MS2 run on tetragonal CuAgZnSiSe4 (I-4) (remark: doubtful: it includes the strain energy of another functional's geometry) finished: energy of mixing ΔE_mix (reference states: Cu2ZnSiSe4 and Ag2ZnSiSe4, both in space group I-42m) = 9.736 meV per atom